Computed values

DFT-r2SCAN gives Zn2HgTe3 [P1] a volume of 27.8 Å³/atom.
DFT-r2SCAN predicts that Ga3Al3As2Sb4 [P3m1] (-0.8% (10-10) biaxial strain) has an energy relative to the unstrained cell of 1.279 meV/atom and a mean in-plane stress, positive in tension of -0.973 GPa.